First-principles data

| Formula | System | Theory | Remark | Average ionization potential of the two surfaces [eV] | Mean of the top- and bottom-surface EAs [eV] | Theoretical energy band gap (counting any surface states) [eV] |
|---|---|---|---|---|---|---|
| unsupported (001) nanosheet comprising 6 cationic layers of t-HfO₂ (P42/nmc) | reference cell for hkl: 3.6 × 3.6 × 5.2 Å, adsorbate loading per face: 1 H₂O per 25 Å² | HSE06 on r2SCAN+rVV10 geometries | not checked against measurements; the film left that phase as it relaxed, and what it became depends on the search; sensitive to the arrangement of H; the k-mesh can miss a band edge | 7.83 | 1.80 | 6.03 |